Ti10Ga3As3 (P-62m), neutral Ga-on-Ti antisite (next to 3 As, 3 Ga and 2 Ti), 48-atom cell; r2SCAN+SOC; density of states within about 0.4 eV of the Fermi level: 0.701 states/eV per atom
Al₅Co₆Ge (#65), substitutional Cu on the Co site (CuCo) (14-fold site), 16.7% Cu; r2SCAN; density of states within about 0.4 eV of the Fermi level: 0.306 states/eV per atom; spin polarisation near the Fermi level: 20.94 %; net spin moment of the cell: 3.462 μB; largest spin moment on one atom: 0.938 μB
Ni₃FeP₂ (#15), neutral P vacancy (VP), 24-atom cell; r2SCAN (remark: doubtful); density of states within about 0.4 eV of the Fermi level: 0.533 states/eV per atom; spin polarisation near the Fermi level: -16.02 %; net spin moment of the cell: 3.861 μB; largest spin moment on one atom: 2.487 μB
FeCo2NiSe6 (R3); TM; density of states within about 0.4 eV of the Fermi level: 0.614 states/eV per atom
Pd₄Ti₃ (#148); vdW-DF3-opt2; density of states within about 0.4 eV of the Fermi level: 1.111 states/eV per atom
C15 Fe₂Yb (#227), neutral Fe vacancy (VFe), 24-atom cell; r2SCAN (remark: 4f moments left out); density of states within about 0.4 eV of the Fermi level: 0.928 states/eV per atom; spin polarisation near the Fermi level: -58.42 %; net spin moment of the cell: 33.26 μB; largest spin moment on one atom: 2.447 μB
Zr6MnSn2 (P-62m), neutral Mn-on-Sn antisite, 27-atom cell; r2SCAN (remark: doubtful: the cells may be in different spin or electronic states, so their differences needn't come from the stated change); density of states within about 0.4 eV of the Fermi level: 0.955 states/eV per atom; spin polarisation near the Fermi level: 1.59 %; net spin moment of the cell: 7.556 μB
Hf₆BGe₂ (#157), substitutional Sc on the Hf site (ScHf) (14-fold site), 1 in 18; r2SCAN; density of states within about 0.4 eV of the Fermi level: 0.650 states/eV per atom
Cr₂Ti₆C₃N₅ (#1), neutral C vacancy (VC) (site 2 of 3), 32-atom cell; HSE06; density of states within about 0.4 eV of the Fermi level: 0.224 states/eV per atom; spin polarisation near the Fermi level: -12.43 %; net spin moment of the cell: 9.401 μB; largest spin moment on one atom: 2.661 μB
Pd₉ZrSb₂ (#123), neutral Pd vacancy (VPd) (site 4 of 4), 24-atom cell; PBEsol; density of states within about 0.4 eV of the Fermi level: 0.489 states/eV per atom
CuCaO₂ (#63), substitutional S on the O site (SO) (3-fold site), 1 in 16; r2SCAN+D3(BJ); density of states within about 0.4 eV of the Fermi level: 0.160 states/eV per atom
BiAu₂In (#59), neutral Au-on-Bi antisite defect (AuBi), 32-atom cell; r2SCAN+rVV10; density of states within about 0.4 eV of the Fermi level: 0.369 states/eV per atom